Sr(NO3)2 (Pa-3), interstitial Cu, in equilibrium with the phases into which the crystal would decompose; r2SCAN with HSE06 band edges (remark: further charges may be stable); defect formation energy of the +2 charge state for E$_F$ at the valence band edge -0.81 eV; defect formation energy of the +1 charge state for E$_F$ at the valence band edge 0.21 eV; defect formation energy of the 0 charge state for E$_F$ at the valence band edge 4.47 eV